DFT results

SiMe2(NMe2)2 adsorbed on a free monolayer of h-BN, coverage 0.74 per nm², intact / r2SCAN+rVV10 (remark: not checked against measurements) / ΔE_ads (negative means binding) -0.49 eV
O transfer from adsorbed CO2 to the Ni/Si-terminated NiSi(010) surface (unit cell with b < a < c) to give CO* and O* / optB88-vdW//rev-vdW-DF2 (remark: the same calculation in rev-vdW-DF2 missed its lab check) / forward activation barrier from the adsorbed reactant 0.49 eV / apparent activation energy relative to the gas-phase reactant -0.57 eV
amorphous In-Ga-Zn oxide (In:Ga:Zn = 3:1:1), O atom (neighbours Zn at 1.93 Å (which has 4 O), Zn at 1.94 Å (4 O), Zn at 1.96 Å (4 O), In at 2.09 Å (5 O); 2.98 Å from the defect) at an O vacancy (charge +2; the missing O was bonded to 2 In and 2 Zn; nearest metals Zn at 2.2 Å, Zn at 2.7 Å, In at 2.9 Å, Ga at 3.1 Å and Ga at 3.1 Å) / DFT (r2SCAN) (remark: not checked against measurements; a learned potential made the glass; without the cell's charged background, about 0.2 eV higher per unit of positive charge; with the core hole its sign may differ) / initial-state oxygen 1s core-electron binding energy minus its mean value in the film without defects 0.36 eV / initial-state O 1s core-level shift (CLS) from the same atom's binding energy in the pristine structure 0.47 eV
a-Si3N4 surface (4.3 NH2 nm⁻², 4.3 NH nm⁻²), band of the symmetric N-H stretch of hydrogen-bonded NH2 bonded to Si (mixed with the antisymmetric N-H stretch of weakly hydrogen-bonded NH2 bonded to Si; one mode per cell), simulation cell of 1.2 nm² / DFT (PBEsol) (remark: such values missed their lab check in r2SCAN+rVV10; one small patch, and a learned potential made the glass) / ν̃_harm 3378 1/cm
gas-phase ion-pair formation e⁻ + GeMe3(tBu) → GeMe2(tBu)⁺ + CH3⁻ + e⁻ / PBE0-D3(BJ)//ωB97X-D3(BJ) (remark: not checked against measurements) / Eth (thermochemical, 0 K) 9.50 eV
gold (Au) [Fm-3m, #225], free-standing (100) slab, 3.1 nm thick,, 15 monolayers, 300 K, transport along [011] / RPBE on rescaled r2SCAN geometries (remark: not checked against measurements) / width-normalized ballistic conductance 34.9 G₀/nm / ballistic conductance per unit area 0.859 ×10¹⁵ S/m² / specific ballistic conductance (G/A) divided by its bulk value 0.985 / ratio of electrical conductivity to that of the bulk for a common constant relaxation time 0.949
gas-phase reaction Zr(OtBu)4 + H2S → Zr(OtBu)3(SH) + tBuOH / ωB97M(2)//PBE0-D3(BJ) (remark: not checked against measurements; the saddle lies below the separated products; the barrier from the reactants' complex may be much higher) / enthalpy of activation at 298 K (one step, relative to separated reactants) 7.7 kJ/mol
reaction in which HF, acting with the H3O⁺ cation, splits the Zr–O bond of Zr(OH)3–OSi(OH)3 (a cluster model of zirconium silicate) in water, 3 additional explicit water molecules, 1 M preassociated etchant, incoming ligand binds to the metal first / ωB97M-V/SMD//B3LYP-D4 (remark: this method missed its lab check; includes the metal's uptake of water; the metal may hold too few waters; forms with a further bridge, which can be much lower, were left out) / ΔG(separated reactants → product complex) at 25 °C -88.8 kJ/mol
aluminum nitride (AlN), phosphorus interstitial / hybrid DFT (HSE06) (remark: a lower state may be missing; this method missed its lab check) / most positive thermodynamically stable charge state 5 e / minimum stable charge q_min -1 e
the gas-phase reaction W(O)HCl3 → WOCl2 + HCl / ωB97M-V//PBE0-D3(BJ) (remark: not checked against measurements; a ground state's spin is unsure) / ΔH_rxn at 298 K 138.6 kJ/mol / reaction Gibbs energy, ΔrG, at T = 298 K and p = 1 bar 91 kJ/mol / reaction Gibbs energy, ΔrG, at T = 500 K and p = 1 bar 59 kJ/mol / reaction Gibbs energy, ΔrG, at T = 700 K and p = 1 bar 27 kJ/mol
alpha-aluminum oxide, aluminum-site tungsten, direction-averaged, q = +3, n_def = 1e20 cm⁻³, carrier-phonon scattering not included / r2SCAN + T-matrix and Boltzmann transport (remark: this method missed its lab check on dopants that give free carriers; the defect's scattering is probably a little low) / LTC at 300 K with a 20 nm boundary MFP 9.83 W m⁻¹ K⁻¹ / LTC at 300 K with a 100 nm boundary MFP 14.2 W m⁻¹ K⁻¹ / LTC at 300 K with a 1000 nm boundary MFP 19.3 W m⁻¹ K⁻¹
pristine p(2×2)-reconstructed Ge(100) with buckled dimers, intact adsorbed pyridine, adsorption density 0.78 nm⁻² / r2SCAN on r2SCAN+rVV10 geometries / adsorbate-induced VL shift vs. the surface before adsorption -1.17 eV
shorted FeCAP made of (111)-oriented Pca21 Hf0.5Zr0.5O2 and Ru(0001) electrodes, 6 cation planes thick, ordered alloy, hcp Ru strained to fit the film, abrupt single-domain model, polarization counted from cubic fluorite, with 1/2 O removed and 1/2 F added for each outermost cation at its top interface, at the top electrode / PBEsol with a finer k-mesh on r2SCAN+rVV10 geometries (remark: the same calculation in r2SCAN+rVV10 missed its lab check; includes any change in the interface's bonding) / change in electron barrier height on polarisation reversal (pointing away from the electrode minus towards it) -0.26 eV
gaseous PtO(OH), name: hydroxooxoplatinum / ωB97M-V//ωB97X-D3(BJ) (remark: not checked against measurements) / vertical first electron affinity 2.40 eV / adiabatic electron affinity 2.88 eV
CH2CNC on Ru(10-15) / rev-vdW-DF2 (remark: this method missed its lab check) / formation energy relative to CH4(g), NH3(g) and H2(g) 3.25 eV
low-density amorphous structure of InGaZnO4 at 5.53 grams per cubic centimetre, Zn atom (bonded to 4 O; to 5 O without the defect; 2.57 Å from the defect) at an O vacancy (charge +2; the missing O was bonded to 1 Ga and 3 Zn; nearest metals Ga at 2.3 Å, Zn at 2.6 Å, Zn at 3.1 Å, Zn at 3.5 Å and Ga at 3.6 Å) / HSE06 on r2SCAN geometries (remark: such values missed their lab check; a learned potential made the glass) / ⁶⁷Zn NQCC (C_Q) 40.9 MHz
layered hexagonal phase of GaN with germanium on 6.25% of the cation sites and a compensating cation-vacancy concentration of 2.08% of those sites, constrained to stay flat, cell and ions relaxed to zero stress, single Ga44Ge3N48 SQS cell / DFT (LDA) (remark: not checked against measurements) / energy referenced to the wurtzite polymorph 446.0 meV per formula unit
the gas-phase dissociative ionization e⁻ + ZrF2Cl → ZrF2 + Cl⁺ + 2 e⁻ / ωB97M-V//ωB97X-D3(BJ) (remark: not checked against measurements; a ground state's spin is unsure) / Eth (thermochemical, 0 K) 18.39 eV
bare Mo(110) versus amorphous Si3N4 with surface densities of 4.3 nm⁻² NH2 and 4.3 nm⁻² NH, initial uptake of tetrakis(dimethylamido)molybdenum after the inhibitor acetylacetone (enol) (100 Pa; a full layer wherever it stays), at 10 Pa precursor / transition-state theory on r2SCAN+rVV10 (no better than guessing on published processes) (remark: this method missed its lab check on sticking probabilities; first steps on ideal surfaces, not a film's selectivity; one patch of a glass that a learned potential made; the reference surface relaxed to a lower form; the slab has a lower form; this approach missed its lab check on selectivity; uptake on Mo(110) may be too high) / log10[uptake rate on Mo(110) / uptake rate on Si3N4] at 150 °C -22.0 / log10[uptake rate on Mo(110) / uptake rate on Si3N4] at 250 °C -18.2 / log10[uptake rate on Mo(110) / uptake rate on Si3N4] at 350 °C -15.7
gas-phase reaction SiCl3(CH2CH2CH3) + Si(OOH)(OSiH3)3 → Si(OSiH3)3(OOSiCl2(CH2CH2CH3)) + HCl, second reactant: a molecular model of a hydroperoxide; surface modeled: silica / ωB97M-V//ωB97X-D3(BJ) / κ_Eck at 100 °C for the highest-lying TS 1 / κ_Eck at 200 °C for the highest-lying TS 1 / κ_Eck at 300 °C for the highest-lying TS 1 / κ_Eck at 400 °C for the highest-lying TS 1
the gas-phase reaction Al(N(CH3)2)F2 → Al(N(CH3)2)F + F / a collision-limit estimate on ωB97M-V//PBE0-D3(BJ) with Lindemann falloff (remark: not checked against measurements) / upper bound on the rate constant as log10(k/s⁻¹), 300 °C, 100 Pa N2 -42.6
gaseous RuO⁻, anion of: ruthenium monoxide / ωB97M-V//ωB97X-D3(BJ) / ground-state spin multiplicity (2S + 1) 4
surface reaction IrF6* + AlCl3* ⟶ IrF5* + AlCl3F* on the Al/Ir-terminated IrAl(110) slab / harmonic transition-state theory on RPBE//rev-vdW-DF2 (remark: the surface itself rearranges; only an estimate, as no saddle converged) / log10 of the forward rate constant in site⁻¹ s⁻¹ at 200 °C and unit coverages 4.6 / log10 of the forward rate constant in site⁻¹ s⁻¹ at 300 °C and unit coverages 5.9 / log10 of the forward rate constant in site⁻¹ s⁻¹ at 400 °C and unit coverages 6.8
rutile germania, fluorine-vacancy pair (F_O–V_Ge), most stable configuration of each charge state / hybrid DFT (HSE06) (remark: the supercell may bias an open shell's anisotropy; not checked against measurements) / lowest principal value of the force dipole tensor at defect charge q = -2, Fermi level at the top of the valence band (positive when it dilates the crystal) 2.0 eV / middle eigenvalue of the elastic dipole tensor, charge state -2, EF at the valence band maximum (positive for lattice expansion) 9.5 eV / largest eigenvalue of the defect force-dipole tensor at charge -2, with the Fermi level at the valence band edge (positive when the defect expands the lattice) 15.0 eV
B-substituted SiGe (F-43m, Si-site dopant fraction 6.25%, dopant concentration 1.5×10²¹ cm⁻³), ordered alloy, neutral dopants in a periodic supercell, undoped r2SCAN lattice parameters, without SOC / TASK on r2SCAN geometries (remark: the same calculation in HSE06 missed its lab check) / computed band gap change of the undoped host at the same hole concentration in a jellium background 0.035 eV / optical effective mass of the undoped host with the same number of holes in a jellium background 0.322 mₑ / bare plasma energy of the undoped host with the same number of holes in jellium 2.50 eV
gas-phase reaction Ru(dmpd)2 + NH3 → Ru(dmpd)(NH2) + Hdmpd, dmpd: 2,4-dimethylpentadienyl / PBE0-D3(BJ) (remark: not checked against measurements; the saddle lies below the separated products; the barrier from the reactants' complex may be much higher) / enthalpy of activation at 298 K (one step, relative to separated reactants) 62.5 kJ/mol / entropic term ΔS‡ of the one-step barrier at 298 K and 1 bar, measured from separated reactants -156 J/(mol K)
CH3CHC adsorbed at the (011) face of PtSi with Si termination (axis convention b < a < c) / rev-vdW-DF2 (remark: the surface itself rearranges) / Bader charge on the adsorbate (net) -1.19 e / ΔΦ upon adsorption (1 adsorbate per 1.58 nm²) -0.41 eV / top harmonic vibrational frequency of the adsorbed species 3014 1/cm
ZrCuGa [P63/mmc], r2SCAN structure / PBEsol + Boltzmann transport with a constant mean free path (remark: the same calculation in r2SCAN missed its lab check; the lattice has imaginary phonons at 295 K in one or more functionals) / ordinary RH (B ∥ a, B → 0, 295 K) 0.870 ×10⁻¹⁰ m³/C / RH (ordinary, B → 0, B ∥ c, T = 295 K, negative if electron-like) 4.60 ×10⁻¹⁰ m³/C / directionally averaged low-field Hall coefficient R0 at T = 295 K 2.11 ×10⁻¹⁰ m³/C
silicon (Si), zirconium interstitial, charge 0, spin 1, about C3v symmetry, nucleus: Si with 4 Si at 2.33 to 2.35 Å, 4.54 Å from the atom with the most spin, mean of 6 alike / PBEsol on HSE06 geometries (remark: the ground state is unsure; not fully relaxed; the isotropic part lacks core polarization) / ²⁹Si isotropic hyperfine coupling constant -10.8 MHz / ²⁹Si dipolar hyperfine coupling T (A∥ = a_iso + 2T) -0.10 MHz
Mo(110) with 3.6×10¹⁴ Cl/cm² on its terrace, etch step *MoCl + *Cl → MoCl2(g) (the Mo is an adatom, and takes Cl from the terrace), cell area 1.12 nm² / r2SCAN+rVV10 (remark: not checked against measurements) / reaction energy to the adsorbed products, before desorption 0.17 eV / ΔE_reaction (product adsorbed, most stable form found) -0.16 eV
[SiF(OH)4]⁻ + HF = [SiF2(OH)3]⁻ + H2O (aqueous) / PBE0-D3(BJ)/SMD//B3LYP-D4 with 12 explicit outer waters (remark: not checked against measurements, and ωB97M-V/SMD's mean absolute error on binding constants is 1.8 log units) / logarithm of the equilibrium constant (log_10 K) at 25 °C 5.6
gaseous WCp(CO), name: carbonyl(cyclopentadienyl)tungsten / PBE0-D3(BJ)//ωB97X-D3(BJ) (remark: not checked against measurements; a ground state's spin is unsure; the ion may have a lower form) / adiabatic electron affinity 1.05 eV